DFT results

With DFT-r2SCAN, we obtain for NaCrTiO4 (P2_1/m) a shear modulus G of 45 GPa and an E-modulus of 116 GPa.
In experiments on GeO2 (amorphous, vitreous), the Young's modulus is 43.3 GPa (298 K). In experiments on GeO2 (rutile structure, P42/mnm), the shear modulus is 150.8 GPa (298 K, isotropic average). With r2SCAN+rVV10, we obtain for GeO2 (P2/m) a shear modulus G of 44 GPa and an E-modulus of 109 GPa.
With DFT-r2SCAN, we obtain for YNiIr (Imma) a shear modulus G of 65 GPa and an E-modulus of 172 GPa.
With DFT-r2SCAN, we obtain for Hf6NiSb2 (P-62m) a shear modulus G of 77.6 GPa and an E-modulus of 195 GPa.
Calculations on Li3Pt2Cu3Au4 (P4/mmm) with DFT-r2SCAN yield a shear modulus G of 45 GPa and an E-modulus of 120 GPa.
With DFT-r2SCAN, we obtain for NbVB3 (Cmcm) a shear modulus G of 231.8 GPa and an E-modulus of 550 GPa.
With r2SCAN+rVV10, we obtain for BaHgTe2 (Pmc2_1) a shear modulus G of 14 GPa and an E-modulus of 36 GPa.
Calculations on NiGa3 (Cmmm) with DFT-r2SCAN yield a shear modulus G of 57 GPa and an E-modulus of 145 GPa.